Calculated properties

Q: What does PET-OMAD-S (machine-learned potential) give for a neutral Ta-on-Si antisite defect (site 3 of 4) in TaSi2C3 (space group Cm, #8) (36-atom cell, from the pure elements)?
A: The energy of formation is 1.66 eV.

Task: estimate the r2SCAN meta-GGA result for a neutral Se-site vacancy (next to 1 Cd and 3 Hg) in Cd6HgS5Se2 (space group R3m, #160) (42-atom cell, from the pure elements).
Answer: energy of formation 1.65 eV

Q: What does PET-OMat-S (machine-learned potential) give for a neutral Hf-site vacancy in HfNiAl (space group P-62m, #189) (27-atom cell, from the pure elements)?
A: The energy of formation is 3.01 eV.

Q: What does SevenNet-l3i5 (machine-learned potential) give for a neutral Sn-site vacancy in Mg4Au2Sn (space group R-3m, #166) (28-atom cell, from the pure elements)?
A: The energy of formation is -0.05 eV.

Task: estimate the HSE06 hybrid DFT result for the neutral H interstitial in Hf3NbV8 (space group Cm, #8) (36-atom cell, from the pure elements) (remark: doubtful: it includes the strain energy of another functional's geometry).
Answer: energy of formation -1.65 eV

Q: What does r2SCAN meta-GGA give for a neutral Cr-on-Sn antisite defect in CrPd6Sn (space group P4/mmm, #123) (32-atom cell, from the pure elements)?
A: The energy of formation is 1.40 eV.

Q: What does r2SCAN meta-GGA give for a neutral Al-site vacancy (next to 1 P and 3 Sb) in ordered AlP0.2Sb0.8 (space group I-4, #82) (40-atom cell, from the pure elements) (remark: doubtful)?
A: The energy of formation is 3.38 eV.

Q: What does HSE06 hybrid DFT give for a neutral Cu-on-In antisite defect in MgCuIn4 (space group I4/mcm, #140) (24-atom cell, from the pure elements) (remark: doubtful: it includes the strain energy of another functional's geometry)?
A: The energy of formation is 0.48 eV.